## BaK2S2 in P-3m1
DFT (PBEsol) results
polycrystalline shear modulus in the Voigt-Reuss-Hill approximation: 13.77 GPa
Young's modulus (Voigt–Reuss–Hill average): 35.49 GPa
elastic stiffness c11: 49.06 GPa
elastic stiffness c12: 20.88 GPa
elastic stiffness c13: 20.68 GPa

## WMoO<sub>6</sub> in P4/mmm
PET-MAD-S 1.6 (machine-learned potential) results
polycrystalline shear modulus in the Voigt-Reuss-Hill approximation: 114.7 GPa
Young's modulus (Voigt–Reuss–Hill average): 292.0 GPa
elastic stiffness c11: 363.1 GPa
elastic stiffness c12: 236.9 GPa
elastic stiffness c13: 44.91 GPa
elastic stiffness c33: 552.2 GPa

## RuNi<sub>3</sub>Cu<sub>2</sub>Al<sub>4</sub> in P3m1
PET-OMat-S (machine-learned potential) results
polycrystalline shear modulus in the Voigt-Reuss-Hill approximation: 44.60 GPa
Young's modulus (Voigt–Reuss–Hill average): 120.7 GPa
elastic stiffness c11: 199.0 GPa
elastic stiffness c12: 121.7 GPa
elastic stiffness c13: 81.86 GPa
elastic stiffness c33: 268.3 GPa

## vacancy-ordered double perovskite cesium hexabromostannate(IV) in Fm-3m
revPBE results
polycrystalline shear modulus in the Voigt-Reuss-Hill approximation: 2.52 GPa
Young's modulus (Voigt–Reuss–Hill average): 6.43 GPa
elastic stiffness c11: 7.63 GPa
elastic stiffness c12: 3.29 GPa
elastic stiffness c44: 2.79 GPa